Crystal & Space group & System & Theory & Result & experiment \\
\hline
beta-tungsten & - & point defect Fe_W (12-fold site), 1 in 32 & r2SCAN meta-GGA & ΔE_sub 0.54 eV & - \\
intermetallic Ni10AlIn5 & No. 71 & - & r2SCAN meta-GGA & density of states within about 0.4 eV of the Fermi energy 0.572 states/eV per atom; excess enthalpy over a mechanical mixture of Cmmm Ni5Al3 and Cmmm Ni5In3 10.40 meV per atom & - \\
lanthanum disilicate (La2Si2O7) & No. 96 & - & DFT (PBEsol) & ε(0) 12.2 & - \\
Rh2O3(II)-type iron sesquioxide (100) & No. 60 & 6.9 Å film & rigid-ion Morse (force field) & surface formation energy 3.44 J/m^2 & Fe2O3 (R-3c): mean surface energy = 1.357 J/m² \\